Calculated properties

half-Heusler TaCoSn (space group F-43m), (311) surface, ending in half a plane of Sn over Ta, from the bulk band edges by HSE06 -> VBM depth below vacuum 5.20 eV
Mg2RuO4 (space group P4122), (110) surface, ending in half a plane of Mg over Mg2Ru2O6, from the bulk band edges by r2SCAN -> VBM depth below vacuum 4.39 eV